DFT results

Crystal; Case; Functional; Remark; log10 of the rate constant in s⁻¹ at 400 °C; log10 of the rate constant in s⁻¹ at 600 °C; log10 of the rate constant in s⁻¹ at 800 °C; log10 of the rate constant in s⁻¹ at 1000 °C
otherwise hydrogen-terminated silicon (001)-(2×1) with one carbon atom in the nearest equivalent top site not bonded to the reaction site; reaction Cl* + H* → HCl(g) (recombinative desorption) at neighbouring atoms of two dimers in one row (Si-Cl and Si-H), 2.36 nm² cell; transition-state theory on RPBE//r2SCAN+rVV10; "r2SCAN+rVV10 missed its lab check on barriers; a lower path may exist; the products lie above the transition state"; -6.1; -1.5; 1.4; 3.4